Simulation summary

RhHgCs<sub>2</sub>F<sub>6</sub> (Fm-3m) was studied in r2SCAN, where its rigidity modulus equals 17 GPa and its tensile modulus equals 45 GPa.

beta-beryllium oxide was studied in PBE, where its rigidity modulus equals 130 GPa and its tensile modulus equals 320 GPa. In the lab, BeO (P63mc) shows a shear modulus of 143 GPa (density 2.84 g/cm3, not fully dense) and a Young's modulus of 345 GPa (sintered ceramic).

Zn<sub>2</sub>RhLa (Cmcm) was studied in r2SCAN, where its rigidity modulus equals 20 GPa and its tensile modulus equals 56 GPa.

PbSb2O6-type manganese antimonate was studied in r2SCAN, where its rigidity modulus equals 59 GPa and its tensile modulus equals 155 GPa.